(101) Al12 Ca1 surface [I4/mmm]
functional: r²SCAN
surface energy: 0.88 J/m2

Mn3Fe3Ga2 [Pmmm], (100) surface
functional: r²SCAN
surface energy: 1.86 J/m2

(110) Cu1 K1 Na2 O2 surface [I4mm]
functional: r²SCAN
remark: may be polar
surface energy: 0.91 J/m2

InSn6Te8 [R-3], (0001) surface
functional: r2SCAN+rVV10
surface energy: 0.20 J/m2

(151) Fe1 Pt5 surface [Cmmm]
functional: r²SCAN
surface energy: 2.03 J/m2

(010) Ge2 Hf1 surface [Cmcm]
functional: r²SCAN
surface energy: 1.30 J/m2

(10-14) C2 Ta1 Th1 surface [R-3m]
functional: r²SCAN
surface energy: 1.18 J/m2

(12-31) As1 Ta3 Te3 surface [P63/m]
functional: r²SCAN
surface energy: 0.73 J/m2

(310) Bi1 K3 Te3 surface [P213]
functional: r2SCAN+rVV10
surface energy: 0.33 J/m2

(111) Al surface [Fm-3m]
functional: r²SCAN
surface energy: 0.94 J/m2
experimental value: Al (fcc, Fm-3m): mean surface energy = 1.169 J/m² (polycrystal, ultrasonic measurement)

(120) N1 O2 Zr6 surface [Pnnm]
functional: r²SCAN
surface energy: 1.82 J/m2

(110) wolframite-type InVO4 surface
functional: r2SCAN+rVV10
surface energy: 1.17 J/m2